Calculated properties

Crystal, Symmetry, Case, Method, Remark, Result
4H-SiC, P63mc, "interstitial H next to interstitial O, 4H polytype, charge -1, atom: C with 1 O at 1.41 Å and 3 Si at 1.85 to 1.86 Å, 1.4 Å from the defect", DFT (r2SCAN), -, ground-state Bader charge of C -1.50 e; shift in the QTAIM atomic charge of C from its value in the defect-free crystal 1.23 e
NiSi₂ (nickel disilicide), Fm3̄m, "slip by 1/2[11̄0] on the (111) plane, interplanar spacing at the slip plane 1.56 Å, 3% tensile strain normal to the slip plane, work against the constant normal stress included", PBEsol on r2SCAN geometries, not checked against measurements; the true top may lie between two points, "unstable stacking energy, atoms relaxed laterally as well as along the fault normal 534 mJ/m²"
"aqueous SiF₃-OSiH₃ + H₂PO₄⁻ reaction (Si–O cleavage, SiO₂ cluster model)", -, "3 additional explicit water molecules, 1 M etchant, associative mechanism", PBE0-D3(BJ)/SMD//B3LYP-D4, this method missed its lab check, "G_rel of the reactant complex (RC) at 25 °C, with the infinitely separated reactants set to zero 25.8 kJ mol⁻¹; G_rel of the 1st intermediate (adduct, T = 25 °C, referenced to separated reactants) -15.4 kJ mol⁻¹; ΔG(separated reactants → transition state 2) for forming the Si–O bond at 25 °C 6.0 kJ mol⁻¹; Gibbs energy ΔG of the 2nd intermediate (addition complex) relative to the infinitely separated reactants at 25 °C -11.8 kJ mol⁻¹; free energy of the third transition state (2 hydrogen transfers) relative to the isolated reactants at 25 °C 4.1 kJ mol⁻¹; Gibbs free energy of the third intermediate (adduct) relative to the separated reactants at 25 °C 6.7 kJ mol⁻¹"
"initially bare AlN(10-10), after adsorbing 9.7 HCl per nm²", -, "reaction HCl(g) → HCl(surface, split or whole), 0.93 nm² cell", HSE06//r2SCAN+rVV10, "not checked against measurements; a rebuilt layer, which a real surface needn't reach", mean differential reaction energy over the range from zero to this coverage -2.07 eV; mean differential reaction energy over the coverage step from 6.5 per nm² to this coverage -0.25 eV
stepped Rh(211) with one top-plane Rh atom replaced by Ge, -, -, rev-vdW-DF2, -, Ge height above the topmost atoms of the clean surface -0.01 Å; Ge offset from the lattice site 0.01 Å; nearest-neighbor Ge–Rh distance 2.60 Å; net Bader charge of Ge 0.30 e; max. host atom displacement 0.03 Å
InGaZnO4, P2/m, "Si on Ga's site next to interstitial O, with its cations ordered, in its lowest form at each charge", DFT (r2SCAN), not checked against measurements, "minimum eigenvalue of the elastic dipole tensor P(q = -1), electron chemical potential at the VBM (positive for a defect that expands the host) -4.1 eV; middle principal elastic dipole moment at charge -1, Fermi level at VBM (sign convention: positive expands the crystal) 4.7 eV; P_max(q = -1, E_F = E_VBM), largest eigenvalue of the elastic dipole tensor (positive = expansion) 9.6 eV"
IF₅ adsorbed on the bare (111) facet of Cu, -, "molecular adsorption, coverage 1.14 nm⁻²", r2SCAN+rVV10, "partly dissociated, with a bond stretched by over 18%", "adsorbate charge state from Bader charge analysis (net charge, electron gain negative) -1.51 e; ΔΦ 0.30 eV"
Si(100)-(2×1) passivated with one H per dimer atom (two per dimer), -, "etch step (*Si)2SiCl2 → the surface without it + SiCl2(g) (SiCl2 leaving; once the site has reacted with 1 HCl), 1.18 nm² supercell", r2SCAN+rVV10, not checked against measurements, "energy change of the surface reaction up to the adsorbed products, without desorption 3.06 eV"
otherwise bare Si(001)-2×1 with a single-atomic-layer Ge termination, -, "reaction BH* → B* + H* (decomposition of an adsorbed fragment; the group's H moves to a surface Ge atom that is two bonds from its site) bridging the two atoms of one dimer (Ge and Ge), 2.36 nm² supercell", r2SCAN+rVV10, not checked against measurements; other bonds change too, E_rxn 0.11 eV
a-InGaZnO (In:Ga:Zn = 1:1:4), -, "O atom (bonded to 4 Zn; 2.66 Å from the defect) at an O vacancy holding two H (charge 0; as two H on metals; the missing O was bonded to 2 Ga and 1 Zn; nearest metals Zn at 1.9 Å, Ga at 1.9 Å, Ga at 2.1 Å, Ga at 3.0 Å and Ga at 3.1 Å)", HSE06 on r2SCAN geometries, such values missed their lab check; a learned potential made the glass; includes a lasting rearrangement of the glass, C_Q (e²qQ/h) of ¹⁷O 2.88 MHz
monoclinic (P21/c) HfO₂ with La on 12.5% and Ti on 6.25% of cation sites and compensating vacancies on 3.12% of O sites, -, "fully relaxed, single Hf₂₆La₄Ti₂O₆₂ SQS", hybrid DFT (HSE06), not checked against measurements, average high-frequency dielectric constant ε_∞ 4.30
β-Si₃N₄(0001) with 6.0 Cl and 6.0 NH per nm² and adsorbed H₂O, -, "molecular adsorption, coverage 0.67 nm⁻²", r2SCAN+rVV10, "at best metastable, as a reacted form is lower in r2SCAN+rVV10", energy cost of deforming the surface to its adsorbed geometry 0.01 eV; adsorbate contribution to the deformation energy 0.00 eV; interaction energy of the deformed adsorbate and surface -0.19 eV; non-local van der Waals contribution to the adsorption energy -0.07 eV; change in zero-point energy upon adsorption 0.04 eV; highest harmonic wavenumber of the adsorbate 3890 1/cm
gaseous CH2CHCHCHCCH, -, -, PBE0-D3(BJ), -, "total dipole moment 0.59 D; ε_HOMO -6.60 eV; calculated HOMO/LUMO gap, ΔE(H-L) 5.01 eV; ZPVE 250.1 kJ mol⁻¹; molar entropy in the standard state at 298 K 327 J/(mol K)"
K_i in amorphous MgAl₂O₄, -, "charge state +1, E_F at midgap, averaged over the lowest-energy site of each cell", HSE06 on r2SCAN geometries, not checked against measurements; a learned potential made the glass, incorporation energy relative to an isolated K atom -2.02 eV
Tl interstitial in carbon-doped oxide (SiCOH) with CH3:Si = 2:3, -, Fermi level at the middle of the band gap, r2SCAN+rVV10 on r2SCAN geometries, not checked against measurements; the glass is a bond-switching model, stable charge state q 1 e
the aqueous cleavage of the Si-Si bond of Si(OH)3-SiH3 (a cluster model of silicon) by NH2O⁻, -, "3 further explicit waters, etchant at 1 mol/L, associative path", LC-ωPBE-D3(BJ)/SMD//B3LYP-D4, this method missed its lab check, Gibbs free energy of the product complex relative to the separated reactants at 25 °C -105.7 kJ mol⁻¹
"breaking of the Si-C bond in a cluster model of SiC or SiCO, Si(OH)₃-CH₂SiH₃, by H2O in the aqueous phase", -, "4 additional explicit water molecules, pure water, associative mechanism", r2SCAN-D4/SMD//B3LYP-D4, this method missed its lab check, "G_rel of the reactant complex (RC) at 25 °C, with the infinitely separated reactants set to zero 6.5 kJ mol⁻¹; ΔG_TS1 vs. isolated reactants (Si–O bond making plus 2 H transfers, T = 25 °C) 82.5 kJ mol⁻¹; ΔG(separated reactants → intermediate adduct) at 25 °C 86.4 kJ mol⁻¹; ΔG_TS2 relative to the free reactants (Si-C breaking with H transfer, T = 25 °C) 163.7 kJ mol⁻¹; Gibbs free energy of the product complex relative to the separated reactants at 25 °C -71.7 kJ mol⁻¹"
single Ta atom on freestanding 1H-TaS₂ monolayer with one S vacancy in the top S layer, -, -, r2SCAN+rVV10 on rev-vdW-DF2 geometries, "not checked against measurements; noisy, as this method makes the sheet falsely magnetic", "crossing barrier from the upper face to the lower face, with the landed adatom as initial state 2.07 eV; penetration barrier from below, relative to the landing site 1.88 eV"
bare TiN(100), -, "reaction [C4H9S]* + W(CO)6 → [C4H9S]W(CO)5* + CO at a full inhibitor layer of butanethiol (bound by BuSH → C4H9S* + ½ H2; 5.6 per nm²), 1.78 nm² cell, gas at 10 Pa", transition-state theory on optB88-vdW//r2SCAN+rVV10, "not checked against measurements; from a constrained structure, not a true saddle; its electronic state is in doubt; the final products' energy is unknown; the reference layer relaxed to a lower form; with estimated vibrations", "base-10 logarithm of the per-site net rate in s⁻¹ at 150 °C, assuming no competing reactions -59.6; base-10 logarithm of the per-site net rate in s⁻¹ at 250 °C, assuming no competing reactions -48.6; base-10 logarithm of the per-site net rate in s⁻¹ at 350 °C, assuming no competing reactions -41.1"
S substituting for Al at the metastable form of the coincidence interface of Al3Sc(111) with N-terminated wurtzite AlN(000-1), -, "site of lowest segregation energy, one solute atom per 1.16 nm², near-coincidence match of 4:13 surface cells, in-plane rotation 13.9°, misfit accommodated by straining AlN 3.2% and 3.2%", DFT (r2SCAN), "an idealized interface, with no sites tried inside the AlN; the clean interface may be only metastable", closest S-Al separation at the solute atom 2.40 Å; closest S-Sc separation at the solute atom 2.47 Å; closest S-N separation at the solute atom 3.04 Å; net atomic charge of the S solute (Bader) -1.67 e; Voronoi atomic volume of segregated S 17.8 Å3
NH₃* + F* → NH₂* + HF* on Mo(110) (7.1 F/nm² precoverage), -, supercell area of 1.12 nm², harmonic transition-state theory on r2SCAN+rVV10//rev-vdW-DF2, "the same calculation in rev-vdW-DF2 missed its lab check on clean surfaces' barriers; the layer rearranges into a higher form than its reference, and a lower one may exist", "log₁₀(k_1/s⁻¹), forward step, per site with θ = 1 for each adsorbed reactant, T = 200 °C 3.9; log₁₀(k_1/s⁻¹), forward step, per site with θ = 1 for each adsorbed reactant, T = 300 °C 5.5; log₁₀(k_1/s⁻¹), forward step, per site with θ = 1 for each adsorbed reactant, T = 400 °C 6.7"
abstraction reaction Al(CH₃)₃ + H → Al(CH₂)(CH₃)₂ + H₂ in the gas phase, -, -, ωB97X-D3(BJ), -, molar activation entropy from infinitely separated reactants along the doublet reaction path at 1 bar and 298 K -80.8 J/(mol K); zero-point energy correction to the activation enthalpy from separated reactants (doublet pathway) -5.1 kJ mol⁻¹
"dissociative attachment of a free electron to CHF₂O (gas phase, products CHF₂⁻ and O)", -, parent molecule: difluoromethoxy radical, PBE0-D3(BJ)//ωB97X-D3(BJ), not checked against measurements, thermochemical threshold at 0 K 3.78 eV
O-bound bis(tert-butylimido)(dimethylamido)molybdenum fragment from the reaction of Mo(NtBu)2(NMe2)2 with surface O-H (byproduct HNMe2) on amorphous Al₂O₃ having 7.2 OH per nm², -, "reaction Mo(NtBu)2(NMe2)* + H2 → MoH(NtBu)2* + HNMe2, lateral cell area 2.22 nm², under 10 Pa of gas", transition-state theory on r2SCAN+rVV10, not checked against measurements; one patch of a glass that a learned potential made; the precursor's own reaction is doubtful; the slab has a lower form, decadic logarithm of the rate constant for release of the gaseous product from the surface in s⁻¹ at 250 °C 7.9; log10 of the reaction probability per surface collision at 250 °C -15.0
gas-phase ion-pair formation e⁻ + NHEt → NEt⁺ (rearranged) + H⁻ + e⁻, -, parent molecule: ethylaminyl radical, r2SCAN-D4//ωB97X-D3(BJ), not checked against measurements, thermochemical threshold at 0 K 9.74 eV
gas-phase reaction Zr(iPr)Cl3 → ZrHCl3 + propene, -, -, PBE0-D3(BJ), -, "modulus of the imaginary harmonic frequency of the transition structure 273 1/cm; interatomic distance between carbon and hydrogen in the transition state, for the bond that breaks 1.794 Å; interatomic distance between zirconium and carbon in the transition state, for the bond that breaks 2.560 Å; length of the incipient Zr-H bond at the first-order saddle point 1.841 Å"
bare monoclinic WO₃(001) substrate, -, "ordered monolayer of the carboxylic acid C12H24O3 (R-COOH → RCOO* + H*, R = 11-hydroxyundecyl, H* on a surface anion), Γ = 1.84 molecules nm⁻², 1/cell", r2SCAN+rVV10 on rev-vdW-DF2 geometries, "not checked against measurements; protons moved, so the layer isn't quite the equation's product", reaction energy per molecule relative to the uncoated surface and gas-phase molecules (negative = favorable) -2.22 eV
"W(110) surface carrying 21.2 adsorbed fluorine atoms per nm², with no termination before adsorption", -, 0.85 nm² supercell, r2SCAN+rVV10, "a rebuilt layer, which a real surface needn't reach; from a provisional projection", "average back-bond ICOHP to W before surface modification (bonds that stay intact, surface W that receives 3 added F) -2.60 eV; mean ICOHP of the intact W–W back bonds after modification, for surface W bonded to 3 added F -2.34 eV"
"acetic acid adsorbed on hydroxylated wurtzite ZnO(0001), with 5.6 bridging OH per nm²", -, "molecular adsorption, coverage 0.92 nm⁻²", r2SCAN+rVV10, "not checked against measurements; the slab has an unscreened polarization field; at best metastable, as a reacted form is lower in r2SCAN+rVV10; a bond of the surface opens", adsorption energy E_ads (negative = exothermic) -1.32 eV
the gas-phase addition WOCl4 + SiH4 → WH(SiH3O)Cl4, -, -, PW6B95-D3(BJ)//ωB97X-D3(BJ), not checked against measurements, enthalpic barrier at 298 K from infinitely separated reactants along the singlet reaction path 90.8 kJ mol⁻¹
the gas-phase oxidative addition Ir(C2H4)(acac) + NH3 → IrH(C2H4)(acac)(NH2), -, acac: acetylacetonate, ωB97X-D3(BJ), -, N–H distance in the product (broken bond) 2.99 Å; residual N···H Mayer bond order in the product after cleavage of that bond 0.04; length of the newly formed Ir–N bond in the product 1.92 Å; Ir–N Mayer bond order in the product (new bond) 1.11; length of the newly formed Ir–H bond in the product 1.54 Å; Ir–H Mayer bond order in the product (new bond) 0.95
SiF3I adsorbed on Ni/Si-terminated NiSi(111), -, -, detailed balance with unit sticking on rev-vdW-DF2, this method missed its lab check on binding energies, log10 k_des(200 °C) in s⁻¹ 12.5; log10 k_des(300 °C) in s⁻¹ 13.1; log10 k_des(400 °C) in s⁻¹ 13.4